formula; space group; system; functional; remark; result; lab value
InGa4Al3N8; P3m1; neutral N vacancy (site 8 of 8), 48-atom cell; LAK; -; "calculated largest eigenvalue gap in the neighborhood of the Fermi level 1.888 eV; calculated gap between the highest occupied and lowest unoccupied levels 0.000 eV"; -
WMo3Se8; Imm2; -; DD-r2SCANH; -; "calculated largest eigenvalue gap in the neighborhood of the Fermi level 1.375 eV; calculated gap between the highest occupied and lowest unoccupied levels 1.375 eV"; -
Cd3Hg2Te5; Cm; S substituting for Te (next to 4 Cd), 1 in 15; GW (G₀W₀@r2SCAN); -; "calculated largest eigenvalue gap in the neighborhood of the Fermi level 0.545 eV; calculated gap between the highest occupied and lowest unoccupied levels 0.545 eV"; -
trigonal ordered InSe0.75S0.25; No. 156; Br-for-Se substitution (Br(Se)) (site 3 of 3), 8.33% Br; rev-vdW-DF2; doubtful: the moment doesn't fit the electron count, so bands are partly filled on this k-mesh; "calculated largest eigenvalue gap in the neighborhood of the Fermi level 0.262 eV; calculated gap between the highest occupied and lowest unoccupied levels 0.000 eV"; -
monoclinic Na7PbLi8S8; No. 8; far pair; HSE06; -; "calculated largest eigenvalue gap in the neighborhood of the Fermi level 2.137 eV; calculated gap between the highest occupied and lowest unoccupied levels 1.118 eV; pairwise interaction energy ΔE_int (positive = repulsive) -0.159 eV"; -
orthorhombic InNbO4; No. 30; Zn-for-In substitution (Zn(In)), 1 in 4; PBEsol; doubtful: the moment doesn't fit the electron count, so bands are partly filled on this k-mesh; "calculated largest eigenvalue gap in the neighborhood of the Fermi level 3.129 eV; calculated gap between the highest occupied and lowest unoccupied levels 0.000 eV"; -
monoclinic ordered Sn1.5Si1.5N4; No. 5; -; LDA; -; "calculated largest eigenvalue gap in the neighborhood of the Fermi level 1.390 eV; calculated gap between the highest occupied and lowest unoccupied levels 1.390 eV"; -
orthorhombic ordered MgS0.25Te0.75; No. 25; -; HSE06; -; "calculated largest eigenvalue gap in the neighborhood of the Fermi level 2.641 eV; calculated gap between the highest occupied and lowest unoccupied levels 2.641 eV"; -
tetragonal ordered Ba0.8Sr0.2O; No. 87; -; HSE06; -; "calculated largest eigenvalue gap in the neighborhood of the Fermi level 3.515 eV; calculated gap between the highest occupied and lowest unoccupied levels 3.515 eV"; -
Sn7SiGe8; P1; neutral Si-on-Ge antisite (site 1 of 8), 32-atom cell; CAM-B3LYP; -; "calculated largest eigenvalue gap in the neighborhood of the Fermi level 1.622 eV; calculated gap between the highest occupied and lowest unoccupied levels 1.622 eV"; -
monoclinic MgZn7SSe7; No. 8; Cu-for-Zn substitution (Cu(Zn)) (site 5 of 5), 14.3% Cu; PBEsol; -; "calculated largest eigenvalue gap in the neighborhood of the Fermi level 1.240 eV; calculated gap between the highest occupied and lowest unoccupied levels 0.000 eV"; -
trigonal ordered CdS0.25Se0.75; No. 156; neutral vacancy on the S sublattice (V(S)) (site 1 of 2), 48-atom cell; PBE0; -; "calculated largest eigenvalue gap in the neighborhood of the Fermi level 2.133 eV; calculated gap between the highest occupied and lowest unoccupied levels 2.133 eV"; -
trigonal InSb; No. 156; -; HSE06; -; "calculated largest eigenvalue gap in the neighborhood of the Fermi level 0.436 eV; calculated gap between the highest occupied and lowest unoccupied levels 0.436 eV"; InSb (zincblende, F-43m): band gap 0.17 eV (300 K)
trigonal Sc2In3Ga3N8; No. 156; B-for-Ga substitution (B(Ga)) (site 1 of 3), 1 in 12; DD-RSH-CAM; -; "calculated largest eigenvalue gap in the neighborhood of the Fermi level 1.617 eV; calculated gap between the highest occupied and lowest unoccupied levels 1.617 eV"; -
monoclinic LaAuS2; No. 7; neutral vacancy on the S sublattice (V(S)) (next to 2 Au), 32-atom cell; DD-r2SCANH; -; "calculated largest eigenvalue gap in the neighborhood of the Fermi level 3.055 eV; calculated gap between the highest occupied and lowest unoccupied levels 3.055 eV"; -
hexagonal Pb7F12Cl2; No. 174; neutral vacancy on the F sublattice (V(F)) (7-fold site), 42-atom cell; DD-RSH-CAM; -; "calculated largest eigenvalue gap in the neighborhood of the Fermi level 3.414 eV; calculated gap between the highest occupied and lowest unoccupied levels 2.165 eV; total spin moment per cell 1 μ_B; largest atomic spin magnetic moment 0.127 μ_B"; -